Calculated properties

At the r2SCAN + Landauer transport level, Ag at the Σ5 (310)[001] symmetric tilt grain boundary in fcc Cu (substituting for Cu, 1.24 solute atoms per nm²) (remark: this method missed its lab check on pure metals' clean boundaries) shows a ΔRA relative to the clean boundary of 0.005 fΩ m², a RA of 0.159 fΩ m², a mean electron reflection probability of 15.4 % and a G/A (Landauer) of 0.9686 ×10¹⁵ S/m².

At the PBEsol + Landauer transport level, Ti in the Σ = 5 (310) symmetric tilt boundary of fcc Al, tilt axis [001] (substituting for Al, 0.99 solute atoms per nm²) (remark: the same calculation in r2SCAN missed its lab check on pure metals' clean boundaries; the solute hardly binds there; the solute's site lies off the boundary plane; may not be converged) shows a ΔRA relative to the clean boundary of 0.114 fΩ m², a RA of 0.432 fΩ m², a mean electron reflection probability of 39.5 % and a G/A (Landauer) of 0.9162 ×10¹⁵ S/m².

According to LAK + Landauer transport, substitutional Si on the Al site of the Σ9(221)[1-10] symmetric tilt grain boundary in CsCl-type NiAl (4.06 solute atoms per nm²) (remark: the same calculation in r2SCAN missed its lab check on pure metals' clean boundaries; a lower structure may exist; may not be converged) has a ΔRA relative to the clean boundary of -0.11 fΩ m², a RA of 1.07 fΩ m², a mean electron reflection probability of 53.1 % and a G/A (Landauer) of 0.4967 ×10¹⁵ S/m².

At the PBEsol + Landauer transport level, C solute in an interstitial site of the asymmetric Σ17 (61.9°) (1 -5 5)/(-7 -1 1) grain boundary of bcc Mo (site ranked 20 of 64 from the most stable by a learned potential, 0.71 solute atoms per nm²) (remark: the same calculation in r2SCAN missed its lab check on pure metals' clean boundaries) shows a ΔRA relative to the clean boundary of 0.032 fΩ m², a RA of 0.931 fΩ m², an electron reflection coefficient R (mean), (1 -5 5) side incidence of 52.5 %, an electron reflection coefficient R (mean), (-7 -1 1) side incidence of 54.8 % and a G/A (Landauer) of 0.5764 ×10¹⁵ S/m².

At the LAK + Landauer transport level, the Σ3 (112) symmetric tilt grain boundary about the [1-10] axis in CsCl-type RuAl, with Ti substituting for Ru (1.15 solute atoms per nm²) (remark: the same calculation in r2SCAN missed its lab check on pure metals' clean boundaries; may not be converged) shows a ΔRA relative to the clean boundary of 0.237 fΩ m², a RA of 0.934 fΩ m², a mean electron reflection probability of 56.0 % and a G/A (Landauer) of 0.5997 ×10¹⁵ S/m².

According to LAK + Landauer transport, the Sn-decorated (11-21)[1-100] symmetric tilt grain boundary in hcp Ru (substituting for Ru, 2.39 solute atoms per nm²) (remark: the same calculation in r2SCAN missed its lab check on pure metals' clean boundaries; may not be converged) has a ΔRA relative to the clean boundary of 0.166 fΩ m², a RA of 0.563 fΩ m², a mean electron reflection probability of 47.0 % and a G/A (Landauer) of 0.8335 ×10¹⁵ S/m².

According to PBEsol + Landauer transport, O at the Σ7(321)[-111] symmetric tilt GB in bcc W (interstitial, 1.06 solute atoms per nm²) (remark: the same calculation in r2SCAN missed its lab check on pure metals' clean boundaries; may not be converged) has a ΔRA relative to the clean boundary of 0.070 fΩ m², a RA of 1.18 fΩ m², a mean electron reflection probability of 51.8 % and a G/A (Landauer) of 0.4403 ×10¹⁵ S/m².

According to LAK + Landauer transport, F at the Σ5 (210)[001] symmetric tilt grain boundary in fcc Ir (substituting for Ir, 1.21 solute atoms per nm²) (remark: the same calculation in r2SCAN missed its lab check on pure metals' clean boundaries; may not be converged) has a ΔRA relative to the clean boundary of 0.159 fΩ m², a RA of 0.647 fΩ m², a mean electron reflection probability of 56.6 % and a G/A (Landauer) of 0.8758 ×10¹⁵ S/m².

At the PBEsol + Landauer transport level, P substituting for Si at the (011) twin boundary in MnP-type NiSi (1.51 solute atoms per nm²) (remark: the same calculation in r2SCAN missed its lab check on pure metals' clean boundaries; may not be converged) shows a ΔRA relative to the clean boundary of -0.040 fΩ m², a RA of 1.74 fΩ m², a mean electron reflection probability of 49.8 % and a G/A (Landauer) of 0.2862 ×10¹⁵ S/m².

At the LAK + Landauer transport level, interstitial H at the (211) twin boundary in θ-CuAl2 (2.71 solute atoms per nm²) (remark: the same calculation in r2SCAN missed its lab check on pure metals' clean boundaries; may include another fault beside the boundary; may not be converged) shows a ΔRA relative to the clean boundary of 0.083 fΩ m², a RA of 1.03 fΩ m², a mean electron reflection probability of 49.0 % and a G/A (Landauer) of 0.4756 ×10¹⁵ S/m².

According to LAK + Landauer transport, Si at the Σ5 (001) twist grain boundary in fcc Rh (substituting for Rh, 1.38 solute atoms per nm²) (remark: the same calculation in r2SCAN missed its lab check on pure metals' clean boundaries; may not be converged) has a ΔRA relative to the clean boundary of 0.026 fΩ m², a RA of 0.401 fΩ m², a mean electron reflection probability of 49.0 % and a G/A (Landauer) of 1.223 ×10¹⁵ S/m².

At the LAK + Landauer transport level, interstitial F at the Σ9 (221)[1-10] symmetric tilt grain boundary in fluorite CoSi2 (2.36 solute atoms per nm²) (remark: the same calculation in r2SCAN missed its lab check on pure metals' clean boundaries; the solute changed the boundary's structure; may not be converged) shows a ΔRA relative to the clean boundary of 0.030 fΩ m², a RA of 2.09 fΩ m², a mean electron reflection probability of 62.8 % and a G/A (Landauer) of 0.3004 ×10¹⁵ S/m².

According to r2SCAN + Landauer transport, hydrogen incorporated interstitially at the boundary between (011) twins in the C54 phase of TiSi<sub>2</sub> (3.53 solute atoms per nm², with a the shortest axis and c the longest) (remark: this method missed its lab check on pure metals' clean boundaries) has a ΔRA relative to the clean boundary of -0.082 fΩ m², a RA of 0.741 fΩ m², a mean electron reflection probability of 31.2 % and a G/A (Landauer) of 0.4211 ×10¹⁵ S/m².